DFT results

According to HSE, Au2CdGeS4 [Pmn2_1] ((100) plane strained biaxially by +1.6%) has a calculated VBM–CBM gap of 2.06 eV.
According to AM05, ZrMo2Mn [F-43m] has a calculated VBM–CBM gap of 0.00 eV.
According to HSEsol, the strontium silver zinc antimonide Sr3Ag2Zn2Sb4 [P-3m1] has a calculated VBM–CBM gap of 0.00 eV.
According to r2SCAN-L, D019 Ti3In [P6_3/mmc] (uniaxial strain ε = -1% along [1-100]) has a calculated VBM–CBM gap of 0.00 eV.